With DFT-r2SCAN, we obtain for Fe4Nb2Hf2Ge3Si4 (No. 35) a net spin moment of 0.00 Bohr magnetons per atom.
With r²SCAN+U, we obtain for CoO (No. 136) a net spin moment of 0.00 Bohr magnetons per atom.
With DFT-r2SCAN, we obtain for NbLi3Te4 (No. 215) a formation energy per atom of -0.81 eV per atom.
With DFT-r2SCAN, we obtain for the (021) surface of V2NiCuSi2 (Pmn21) a surface energy of 2.43 J m-2.
With DFT-r2SCAN, we obtain for IrOs4WSc2B2 (No. 127) a formation energy per atom of -0.55 eV per atom.
Calculations on Rh3Fe2Nb (No. 123) with DFT-r2SCAN (remark: the magnetic order is undecided) yield a maximum atomic magnetic moment μ_max of 3.11 μ_B, a net magnetization of 0.00 T, a magnitude of the spin polarisation of the Fermi-level density of states of 0.00 % and a magnetic energy difference ΔE = E_other − E_FM (lowest-energy other order) of -1 meV per magnetic atom.
Calculations on Cu2Mn6MgBa3As6Te2 (No. 44) with HSEsol yield a net spin moment of 0.00 Bohr magnetons per atom.
Calculations on CrInBr7 (No. 2) with r²SCAN+U+rVV10 yield a calculated density of 4.17 g/cm3 and a decomposition energy (negative if stable) of 36 meV/atom.